orthorhombic Hf$_{0.5}$Zr$_{0.5}$O$_2$(100) slab supported on non-crystalline SiO$_2$, Zr atom (bonded to 1 H at 2.00 Å and 6 O at 2.06 to 2.20 Å; bonded to the added H; 1.6 Å into the orthorhombic Hf0.5Zr0.5O2 from the interface) at an O vacancy with added 2 H (charge +2; at the interface) in a stack / HSE06 ΔSCF (remark: atoms' shifts narrowly missed their lab check; one small model of the interface; the alloy is an ordered stand-in) / chemical shift of the Zr 3d line relative to its mean in defect-free orthorhombic Hf$_{0.5}$Zr$_{0.5}$O$_2$: 0.44 eV
all-amorphous ZrO$_2$-on-Al$_2$O$_3$ stack, Zr atom (bonded to 6 O at 2.02 to 2.27 Å; 4.2 Å from the defect's centre; 4.9 Å into the amorphous ZrO2 from the interface) at interstitial H (charge +1; 2.4 Å into the amorphous ZrO2 from the interface) in a stack / PBEsol ΔSCF on HSE06 geometries (remark: atoms' shifts narrowly missed their lab check; one small model of the interface) / E$_B$(Zr 3d, with defect) − E$_B$(Zr 3d, same atom without defect): 0.12 eV / initial-state component of the Zr 3d CLS vs. the same atom in the defect-free cell: 0.12 eV / screening part of the defect-induced Zr 3d core-level shift (same atom, with vs. without the defect): 0.00 eV